Computed values

We ran r²SCAN on a N1 Rh1 Ru1 Y4 Zr1(311̄) slab (Cc, no. 9) and found that its surface energy σ is 1.37 J m-2.
When an Al1 B4 Mg1(112) slab (Immm, no. 71) is calculated with r²SCAN, the surface energy σ is 2.12 J m-2.
When a N1 Nb10 Zr1(001) slab (P4/nmm, no. 129) is calculated with r²SCAN, the surface energy σ is 1.79 J m-2.
When an Al1 Os1 Re1(102) slab (I4mm, no. 107) is calculated with r²SCAN, the surface energy σ is 2.78 J m-2.
We ran GGA-PBEsol on an As1 Hg1 Pd1(116) slab (I4/mmm, no. 139) and found that its surface energy σ is 0.73 J m-2.
We ran r²SCAN on a Ga2 Mn1 N4 Sn1(112) slab (I4̄2m, no. 121) (remark: may be polar) and found that its surface energy σ is 1.51 J m-2.
We ran r²SCAN on the (0001) surface of Al2Nb6O11 (P-3m1) and found that its surface energy σ is 1.29 J m-2.
We ran r²SCAN on a Li1 N1 Ru8(0001) slab (P3m1, no. 156) and found that its surface energy σ is 1.21 J m-2.
We ran r²SCAN on a Li2 Na4 O1(101̄1) slab (P3̄m1, no. 164) (remark: perhaps lowered by a distortion) and found that its surface energy σ is 0.14 J m-2.
When an Al3 Ge2 Os2 Re1(110) slab (P4/mmm, no. 123) is calculated with r²SCAN, the surface energy σ is 1.95 J m-2.
We ran r²SCAN on an Al1 Ca2 Ga1 O5(010) slab (Ima2, no. 46) (remark: may be polar) and found that its surface energy σ is 2.33 J m-2.
When a Br4 O1 W1(530) slab (I4, no. 79) is calculated with r²SCAN, the surface energy σ is 0.04 J m-2.
When a Se8 Sr1 Ta1 Ti1 Tl5(010) slab (P2, no. 3) is calculated with r²SCAN+rVV10, the surface energy σ is 0.32 J m-2.
We ran r²SCAN+rVV10 on a K1 Pt1 Rb1(210) slab (Pnma, no. 62) and found that its surface energy σ is 0.40 J m-2.
We ran r²SCAN on a Ba1 Ca1 Cl1 P1(101̄4) slab (R3m, no. 160) and found that its surface energy σ is 0.39 J m-2.
We ran r²SCAN+rVV10 on a Bi2 F4 S1(0001) slab (R3m, no. 160) (remark: may be polar) and found that its surface energy σ is 1.22 J m-2.
We ran r²SCAN+U on a Cu2 O11 Pa4(201̄) slab (C2/c, no. 15) and found that its surface energy σ is 0.98 J m-2.
We ran r²SCAN+rVV10 on a F1 Fe1 H1 O1(011̄2) slab (R3m, no. 160) (remark: may be polar) and found that its surface energy σ is 0.65 J m-2.
We ran r²SCAN+rVV10 on an Ag1 As1 O5 Ti1(001) slab (Pna2₁, no. 33) and found that its surface energy σ is 0.87 J m-2.
When the (-111) surface of BP3O6N2 (P1) is calculated with r²SCAN, the surface energy σ is 1.10 J m-2.
When a B2 Co1 Fe5(210) slab (Pmn2₁, no. 31) is calculated with r²SCAN, the surface energy σ is 2.75 J m-2.
When a B12 Mo1 Nb4 Sc1(0001) slab (P6/mmm, no. 191) is calculated with r²SCAN, the surface energy σ is 2.29 J m-2.
When a B4 Cu4 Se7 Te1(101) slab (P2, no. 3) is calculated with r²SCAN, the surface energy σ is 0.52 J m-2.
We ran r²SCAN on an Al2 As4 Mg1 Si1(210) slab (Pmn2₁, no. 31) and found that its surface energy σ is 0.70 J m-2.
When the (11-22) surface of Sr5P3H (P63/mcm) is calculated with r²SCAN+rVV10, the surface energy σ is 0.85 J m-2.
When a Mo1 Te4 W1(111) slab (Cm, no. 8) is calculated with r²SCAN (remark: may be polar), the surface energy σ is 0.43 J m-2.
We ran r²SCAN on a S1 Sc1(101̄0) slab (P6₃/mmc, no. 194) and found that its surface energy σ is 0.97 J m-2.
When a Co2 Fe1 Mn1(110) slab (Fm3̄m, no. 225) is calculated with r²SCAN, the surface energy σ is 2.58 J m-2.
We ran r²SCAN+rVV10 on an Ag1 Al4 K3 O8(210) slab (P2₁, no. 4) and found that its surface energy σ is 1.30 J m-2.
We ran r²SCAN on the (110) surface of La2SiP2O2 (Ibam) and found that its surface energy σ is 0.77 J m-2.
When a K1 O8 Re2 Tl1(011̄) slab (P1̄, no. 2) is calculated with r²SCAN, the surface energy σ is 0.18 J m-2.
We ran r²SCAN on a Cd1 Mg2 Sb6 Sr3 Zn3(112̄1) slab (P31m, no. 157) and found that its surface energy σ is 0.36 J m-2.